When AgCsBr2 (R-3m, rhombohedral) is calculated with PBEsol, the electron effective mass is 0.28 electron masses.
We ran HSE06 on Li2ThSr2Te5 (C2/m, monoclinic) and found that its electron effective mass is 0.43 electron masses.
When K6H4IBr (C2/m) is calculated with HSE06 (remark: doubtful), the electron effective mass is 0.58 electron masses.
We ran LDA on ordered Mg0.8Cd0.2Te (R3m, rhombohedral) and found that its electron effective mass is 0.13 electron masses.
We ran PBEsol on ZnBeSi2SbP3 (P1, triclinic) and found that its electron effective mass is 0.31 electron masses.
We ran HSE06 on Al2B4As3Sb3 (P3m1, trigonal) and found that its electron effective mass is 0.19 electron masses.
When K2ScCl5 (P4/mmm) is calculated with r²SCAN (remark: doubtful), the electron effective mass is 2.65 electron masses.
When ordered Ga2Te2.5Se0.5 (Cm, monoclinic) is calculated with r2SCAN+D3(BJ) (remark: doubtful), the electron effective mass is 0.26 electron masses.